First-principles data

cristobalite-type BPO4 [I-4] (+0.5% biaxial strain in the (001) plane) was studied in r²SCAN, where its E$_{strained}$ − E$_{unstrained}$ equals -0.032 meV atom⁻¹ and its average in-plane stress (tensile positive) equals 0.441 GPa.

alpha-LiAlO2 [R-3m] (-4.5% uniaxial strain along [0001]) was studied in GGA-PBEsol, where its E$_{strained}$ − E$_{unstrained}$ equals 13.66 meV atom⁻¹ and its stress along the uniaxial loading direction (positive for tension) equals -12.18 GPa.

Within Stillinger-Weber (force field), sphalerite zinc selenide (uniaxial [001] strain of -2.4%, laterally clamped) is found to have an E$_{strained}$ − E$_{unstrained}$ of 3.830 meV atom⁻¹ and a stress along the uniaxial loading direction (positive for tension) of -2.279 GPa.

rutile rhodium dioxide (under biaxial strain of -4.5% in the (110) plane, other dimensions fixed) was studied in PET-MAD-S 1.6 (machine-learned potential), where its E$_{strained}$ − E$_{unstrained}$ equals 100.6 meV atom⁻¹ and its average in-plane stress (tensile positive) equals -39.23 GPa.

Within MACE-MPA-0+D3(BJ) (machine-learned potential), trigonal AlYN$_2$ [P3m1] (-1.5% (0001) biaxial strain) is found to have an E$_{strained}$ − E$_{unstrained}$ of 4.635 meV atom⁻¹ and an average in-plane stress (tensile positive) of -3.724 GPa.

clausthalite (lead selenide) ([001] axis strained uniaxially by +2.4%) was studied in GFN1-xTB (tight binding), where its E$_{strained}$ − E$_{unstrained}$ equals 12.37 meV atom⁻¹ and its stress along the uniaxial loading direction (positive for tension) equals 6.071 GPa.

rhombohedral YNaSe$_2$ [R$\bar{3}$m] (-0.8% (0001) biaxial strain) was studied in PET-OMAD-S (machine-learned potential), where its E$_{strained}$ − E$_{unstrained}$ equals 0.959 meV atom⁻¹ and its average in-plane stress (tensile positive) equals -0.766 GPa.

Within EAM (force field), Pd [Fm-3m] (+3.38% shear strain between [110] and [001]) is found to have an E$_{strained}$ − E$_{unstrained}$ of 3.752 meV atom⁻¹ and a shear stress of 2.413 GPa.

Within revPBE, zinc-blende BP [F-43m] (-3% uniaxial strain along [111], other dimensions held) is found to have an E$_{strained}$ − E$_{unstrained}$ of 14.13 meV atom⁻¹ and a stress along the uniaxial loading direction (positive for tension) of -13.11 GPa.

cubic strontium fluoride [Fm$\bar{3}$m] (-0.75% (110) biaxial strain) was studied in WC, where its E$_{strained}$ − E$_{unstrained}$ equals 0.734 meV atom⁻¹ and its average in-plane stress (tensile positive) equals -0.946 GPa.

Within GGA-PBEsol, cubic cadmium fluoride (+0.8% (001) biaxial strain) is found to have an E$_{strained}$ − E$_{unstrained}$ of 0.979 meV atom⁻¹ and an average in-plane stress (tensile positive) of 1.544 GPa.

Within PET-OMat-S (machine-learned potential), B2 LaMg (uniaxial [001] strain of +2%, laterally clamped) is found to have an E$_{strained}$ − E$_{unstrained}$ of 1.455 meV atom⁻¹ and a stress along the uniaxial loading direction (positive for tension) of 0.748 GPa.

Within PET-MAD-S 1.6 (machine-learned potential), rock-salt LaS [Fm-3m] (+1% biaxial strain in the (001) plane) is found to have an E$_{strained}$ − E$_{unstrained}$ of 3.264 meV atom⁻¹ and an average in-plane stress (tensile positive) of 2.015 GPa.

argutite (germanium dioxide) (-1.5% (001) biaxial strain) was studied in rigid-ion Morse (force field), where its E$_{strained}$ − E$_{unstrained}$ equals 6.967 meV atom⁻¹ and its average in-plane stress (tensile positive) equals -8.164 GPa.

Within GGA-PBEsol, zinc-blende AlP [F-43m] (-1.6% biaxial strain in the (110) plane) is found to have an E$_{strained}$ − E$_{unstrained}$ of 5.827 meV atom⁻¹ and an average in-plane stress (tensile positive) of -2.819 GPa.

Within PET-OMat-S (machine-learned potential), hexagonal ordered Si$_{0.5}$Sn$_{0.5}$ [P$\bar{6}$m2] (+1.5% (0001) biaxial strain) is found to have an E$_{strained}$ − E$_{unstrained}$ of 4.930 meV atom⁻¹ and an average in-plane stress (tensile positive) of 1.852 GPa.

Within PBEsol+D3(BJ), CsAu [Pm-3m] (+1% biaxial strain in the (001) plane) is found to have an E$_{strained}$ − E$_{unstrained}$ of 0.407 meV atom⁻¹ and an average in-plane stress (tensile positive) of 0.209 GPa.

rock-salt CaO [Fm-3m] (+3% uniaxial strain along [001], other dimensions held) was studied in rigid-ion Morse (force field), where its E$_{strained}$ − E$_{unstrained}$ equals 8.880 meV atom⁻¹ and its stress along the uniaxial loading direction (positive for tension) equals 6.471 GPa.

Within GGA-PBE, zinc blende beryllium sulfide [F$\bar{4}$3m] ([111] axis strained uniaxially by -3%) is found to have an E$_{strained}$ − E$_{unstrained}$ of 8.359 meV atom⁻¹ and a stress along the uniaxial loading direction (positive for tension) of -5.936 GPa.

Within GGA-PBEsol, layered lithium cobalt oxide (-0.75% (0001) biaxial strain) is found to have an E$_{strained}$ − E$_{unstrained}$ of 1.367 meV atom⁻¹ and an average in-plane stress (tensile positive) of -3.296 GPa.

tetragonal ordered Cd$_{0.5}$Zn$_{0.5}$S [P$\bar{4}$m2] (-2.4% (001) biaxial strain) was studied in RPBE, where its E$_{strained}$ − E$_{unstrained}$ equals 5.778 meV atom⁻¹ and its average in-plane stress (tensile positive) equals -1.616 GPa.

L12 Ag$_3$Mg (-2.4% (001) biaxial strain) was studied in EAM (force field), where its E$_{strained}$ − E$_{unstrained}$ equals 4.095 meV atom⁻¹ and its average in-plane stress (tensile positive) equals -1.713 GPa.

Ruddlesden-Popper Sr2TiO4 [I4/mmm] (-1.5% uniaxial strain along [001], other dimensions held) was studied in PET-MAD-S 1.6 (machine-learned potential), where its E$_{strained}$ − E$_{unstrained}$ equals 2.476 meV atom⁻¹ and its stress along the uniaxial loading direction (positive for tension) equals -3.931 GPa.

α-quartz silica (under biaxial strain of +2.4% in the (0001) plane, other dimensions fixed) was studied in GGA-PBE, where its E$_{strained}$ − E$_{unstrained}$ equals 3.822 meV atom⁻¹ and its average in-plane stress (tensile positive) equals 1.852 GPa.

rhombohedral ordered Sc$_{0.5}$Al$_{0.5}$N [R$\bar{3}$m] (under biaxial strain of -2.4% in the (0001) plane, other dimensions fixed) was studied in SevenNet-l3i5 (machine-learned potential), where its E$_{strained}$ − E$_{unstrained}$ equals 19.14 meV atom⁻¹ and its average in-plane stress (tensile positive) equals -13.52 GPa.

hexagonal AuScGe [P6$_3$mc] (under biaxial strain of -4.5% in the (0001) plane, other dimensions fixed) was studied in GGA-PBEsol, where its E$_{strained}$ − E$_{unstrained}$ equals 86.23 meV atom⁻¹ and its average in-plane stress (tensile positive) equals -18.95 GPa.

δ-Al3Ni2 [P-3m1] (+2% uniaxial strain along [0001]) was studied in GGA-PBEsol (remark: doubtful), where its E$_{strained}$ − E$_{unstrained}$ equals 4.755 meV atom⁻¹.

delafossite silver indium oxide [R$\bar{3}$m] (+2.4% (0001) biaxial strain) was studied in AM05, where its E$_{strained}$ − E$_{unstrained}$ equals 9.387 meV atom⁻¹ and its average in-plane stress (tensile positive) equals 3.998 GPa.

Within GGA-PBEsol, cubic aluminum (Al) [Fm$\bar{3}$m] (-0.5% (110) biaxial strain) (remark: doubtful: the k-mesh, or the interpolation on it, may be too coarse) is found to have an E$_{strained}$ − E$_{unstrained}$ of 0.048 meV atom⁻¹ and an average in-plane stress (tensile positive) of -0.368 GPa.

Within PET-OMat-S (machine-learned potential), tetragonal HgNa$_2$O$_2$ [I4/mmm] (-1.5% (001) biaxial strain) is found to have an E$_{strained}$ − E$_{unstrained}$ of 1.864 meV atom⁻¹ and an average in-plane stress (tensile positive) of -1.283 GPa.

tetragonal ordered Ga$_{0.5}$Al$_{0.5}$P [P$\bar{4}$m2] (+3.6% (110) biaxial strain) was studied in PET-OMAD-S (machine-learned potential), where its E$_{strained}$ − E$_{unstrained}$ equals 18.33 meV atom⁻¹ and its average in-plane stress (tensile positive) equals 3.893 GPa.

hexagonal lithium arsenide (Li$_3$As) [P6$_3$/mmc] ([0001] axis strained uniaxially by +1%) was studied in RPBE, where its E$_{strained}$ − E$_{unstrained}$ equals 0.425 meV atom⁻¹ and its stress along the uniaxial loading direction (positive for tension) equals 0.754 GPa.